* aqueous conversion of [MoO2(H3SiO4)2(OH)]⁻ (trigonal bipyramidal, singlet, ligand bound by 2 O, protonated at O ×6) to [MoO2(H2SiO4)(H3SiO4)(H2O)]⁻ (octahedral, singlet, ligand bound by 3 O, protonated at O ×5), balanced by liquid water; ligand, in any protonation state: silicate: ωB97M-V/SMD//B3LYP-D4 with no outer waters (remark: not checked against measurements) standard Gibbs energy change at 25 °C -0.7 kJ/mol
* reaction [TaO(OH)3(H2O)2] (distorted octahedral, S = 0) → [Ta(OH)5] (trigonal bipyramidal, S = 0) in water, balanced by liquid water: PBE0-D3(BJ)/SMD//B3LYP-D4 with no outer waters (remark: not checked against measurements) standard Gibbs energy change at 25 °C -0.4 kJ/mol
* the aqueous conversion of [Fe(C3H7NO2)(OH)(H2O)4]²⁺ (octahedral, sextet, ligand bound by 1 carboxyl O, protonated at amine N) to [Fe(C3H7NO2)(OH)(H2O)3]²⁺ (trigonal bipyramidal, sextet, ligand bound by 1 carboxyl O, protonated at amine N), balanced by liquid water; ligand, in any protonation state: β-alaninate: r²SCAN-D4/SMD//B3LYP-D4 with no outer waters (remark: not checked against measurements) standard Gibbs energy change at 25 °C 11.0 kJ/mol
* aqueous conversion of [Hf(HPO4)(H2PO4)(OH)(H2O)3] (pentagonal bipyramidal, singlet, ligand bound by 3 phosphoryl O, protonated at phosphoryl O ×3) to [Hf(HPO4)(H2PO4)(OH)(H2O)4] (pentagonal bipyramidal, singlet, ligand bound by 2 phosphoryl O, protonated at phosphoryl O ×3), balanced by liquid water; ligand, in any protonation state: phosphate: r²SCAN-D4/SMD//B3LYP-D4 with no outer waters (remark: not checked against measurements) standard Gibbs energy change at 25 °C 22.4 kJ/mol
* aqueous conversion of [Mn(NH3)2(OH)(H2O)3]⁺ (octahedral, sextet) to [Mn(NH3)2(OH)(H2O)2]⁺ (trigonal bipyramidal, sextet), balanced by liquid water: ωB97M-V/SMD//B3LYP-D4 with 12 explicit outer waters and a learned potential's vibrations (remark: not checked against measurements; unsure by about 10 kJ/mol) standard Gibbs energy change at 25 °C 20.0 kJ/mol
* octahedral-to-trigonal-bipyramidal conversion of singlet [Hf(OH)5(H2O)]⁻ into singlet [Hf(OH)5]⁻ in water, balanced by liquid water: PBE0-D3(BJ)/SMD//B3LYP-D4 with no outer waters (remark: not checked against measurements) standard Gibbs energy change at 25 °C -1.5 kJ/mol
* aqueous conversion of [Mn(HO2)3(H2O)3]⁻ (distorted octahedral, sextet, ligand bound by 2 O and 1 OH, protonated at O ×2 and coordinated O) to [Mn(HO2)3(H2O)2]⁻ (trigonal bipyramidal, sextet, ligand bound by 3 O, protonated at O ×3), balanced by liquid water; ligand, in any protonation state: peroxide: LC-ωPBE-D3(BJ)/SMD//B3LYP-D4 with no outer waters (remark: not checked against measurements) standard Gibbs energy change at 25 °C -14.1 kJ/mol
* aqueous conversion of [Fe(C3H4N2)(H2O)5]²⁺ (octahedral, quintet, ligand bound by 1 ring N, protonated at ring N) to [Fe(C3H4N2)(H2O)4]²⁺ (trigonal bipyramidal, quintet, ligand bound by 1 ring N, protonated at ring N), balanced by liquid water; ligand, in any protonation state: imidazole: PBE0-D3(BJ)/SMD//B3LYP-D4 with no outer waters (remark: not checked against measurements) standard Gibbs energy change at 25 °C 6.8 kJ/mol